Simulation summary

## RbK2Tl2Cl5 (Immm, no. 71)
HSE06 results
calculated direct band gap: 4.30 eV
calculated electronic band gap E_g with SOC included: 3.90 eV
calculated minimum direct band gap with spin-orbit coupling: 3.90 eV

## K3AsBr6 (P21/c)
HSE06 results
calculated direct band gap: 3.95 eV
calculated electronic band gap E_g with SOC included: 3.78 eV

## MgSO4·5H2O (P-1)
HSE06 results
calculated direct band gap: 7.47 eV
calculated electronic band gap E_g with SOC included: 7.42 eV

## Tb6PuO12 (R-3, no. 148)
HSE06 results
remark: 4f levels left out
calculated direct band gap: 2.72 eV

## α-Ti(HAsO4)2·H2O
HSE06 results
calculated direct band gap: 5.02 eV
calculated electronic band gap E_g with SOC included: 4.98 eV

## KYb(NH2)4 (C2/c, no. 15)
HSE06 results
calculated direct band gap: 4.11 eV

## Ag2Bi2NpS6 (C2/m, no. 12)
HSE06 results
calculated direct band gap: 1.55 eV

## Li4RaP2 (R-3m)
HSE06 results
calculated direct band gap: 1.74 eV
calculated electronic band gap E_g with SOC included: 1.29 eV
calculated minimum direct band gap with spin-orbit coupling: 1.72 eV

## Cs2SeO3 (P-3m1)
HSE06 results
calculated direct band gap: 5.60 eV
calculated electronic band gap E_g with SOC included: 5.52 eV

## Rb3Pd2Br7 (I4/mmm, no. 139)
HSE06 results
calculated direct band gap: 1.58 eV

## Rb3PbMn2Br9 (P-3m1)
HSE06 results
calculated direct band gap: 4.02 eV
calculated electronic band gap E_g with SOC included: 3.14 eV

## K2HfSb2O6 (P-3m1, no. 164)
HSE06 results
calculated direct band gap: 4.58 eV
calculated electronic band gap E_g with SOC included: 3.96 eV
calculated minimum direct band gap with spin-orbit coupling: 4.47 eV

## C11H18N2O2 (P-1)
HSE06 results
calculated direct band gap: 5.92 eV
calculated electronic band gap E_g with SOC included: 5.90 eV

## C2H9ClFeN3O3S (P-1, no. 2)
HSE06 results
calculated direct band gap: 2.55 eV
calculated electronic band gap E_g with SOC included: 2.54 eV

## PON3H6 (P21/c, no. 14)
HSE06 results
calculated direct band gap: 6.53 eV
calculated electronic band gap E_g with SOC included: 6.53 eV

## BaFeBP2O9 (P-1, no. 2)
HSE06 results
calculated direct band gap: 4.04 eV

## Li2SrNpCl8 (P2/m, no. 10)
HSE06 results
calculated direct band gap: 3.43 eV

## Rb2CaThTe4 (P2/m, no. 10)
HSE06 results
calculated direct band gap: 1.97 eV
calculated electronic band gap E_g with SOC included: 1.72 eV
calculated minimum direct band gap with spin-orbit coupling: 1.72 eV

## LuZn3N3 (P63/mmc, no. 194)
r2SCAN results
calculated direct band gap: 0.77 eV

## Rb4Pd3Br10 (I4/mmm, no. 139)
HSE06 results
calculated direct band gap: 1.21 eV

## CsWCl6 (cesium hexachlorotungstate(V)) (C2/c, no. 15)
HSE06 results
calculated direct band gap: 1.34 eV

## CsRuHBr6 (P-1, no. 2)
HSE06 results
calculated direct band gap: 1.48 eV

## Ba2Zr3S8 (C2/m, no. 12)
HSE06 results
calculated direct band gap: 2.52 eV
calculated electronic band gap E_g with SOC included: 2.37 eV

## Ra2H3Cl (P-3m1)
HSE06 results
calculated direct band gap: 3.58 eV
calculated electronic band gap E_g with SOC included: 3.35 eV
calculated minimum direct band gap with spin-orbit coupling: 3.57 eV